First-principles data

We ran RPBE on r2SCAN geometries on Cd_Al in Mo3Al (Pm-3n) (remark: not checked against measurements) and found that its heat of solution of cadmium (references: bulk Cd and bulk Al) is 2.40 eV. We ran optB86b-vdW on r2SCAN geometries on Ta_Zr in ZrB2 (zirconium diboride) (P6/mmm) (remark: not checked against measurements; may not be converged with the cell's size) and found that its heat of solution of tantalum (references: bulk Ta and bulk Zr) is 0.98 eV. We ran optB86b-vdW on r2SCAN geometries on Fe_Co in CoSi2 (cobalt disilicide) (Fm-3m) (rich limits set by the pure elements or spontaneous vacancies, ignoring other compounds) (remark: not checked against measurements) and found that its heat of solution of bulk iron at the Co-rich limit is 0.61 eV and its heat of solution of bulk iron at the Si-rich limit is -0.73 eV. When interstitial Ge in amorphous TaB2 (relaxed from the largest voids, mean over sites) is calculated with r2SCAN (remark: not checked against measurements; a learned potential made the glass), the solution energy relative to bulk Ge is 1.95 eV. We ran PBEsol on rescaled r2SCAN geometries on oxygen trapped by the nitrogen vacancy in ZrN (zirconium nitride) (Fm-3m) (O next to 6 Zr, including the vacancy's formation, O taken from O2 gas, removed N referred to the pure element) (remark: not checked against measurements) and found that its solution energy without ZPE correction is -1.38 eV and its dissolution energy with r2SCAN zero-point correction is -1.37 eV. We ran optB86b-vdW on r2SCAN geometries on Fe_Al in TiAlN2 (I4_1/amd) (an ordered alloy) (remark: not checked against measurements) and found that its heat of solution of iron (references: bulk Fe and bulk Al) is 2.11 eV. We ran optB86b-vdW on r2SCAN geometries on Au_Nb in NbN (niobium nitride) (P-6m2) (remark: not checked against measurements) and found that its heat of solution of gold (references: bulk Au and bulk Nb) is 5.40 eV. When Y_Mo in Mo2C (dimolybdenum carbide) (Pbcn) is calculated with r2SCAN (remark: not checked against measurements), the heat of solution of yttrium (references: bulk Y and bulk Mo) is 0.53 eV. We ran PBEsol on r2SCAN geometries on interstitial Sb in amorphous TiN (relaxed from the largest voids, mean over sites) (remark: not checked against measurements; a learned potential made the glass; the glass settled further at some sites; an estimate, as the glass settled further at some sites) and found that its solution energy relative to bulk Sb is 2.08 eV. We ran rev-vdW-DF2 on r2SCAN+rVV10 geometries on one triplet O2 molecule in amorphous phase of GeSe2 (at one cell's lowest site, centred 3.61 Å from the nearest atom of the undisturbed glass, closest contact O to Se 3.49 Å) (remark: not checked against measurements; a learned potential made the glass; the search can miss sites where the gas takes an electron or reacts) and found that its solution energy E_sol (gas-phase reference, negative = bound) is -0.25 eV. We ran PBEsol on r2SCAN geometries on Bi on Al's site in CuAl2 (I4/mcm) (remark: not checked against measurements) and found that its heat of solution of bismuth (references: bulk Bi and bulk Al) is 1.30 eV. We ran RPBE on r2SCAN geometries on Ga_Nb in NbAl3 (niobium trialuminide) (I4/mmm) (remark: not checked against measurements) and found that its heat of solution of gallium (references: bulk Ga and bulk Nb) is 3.23 eV.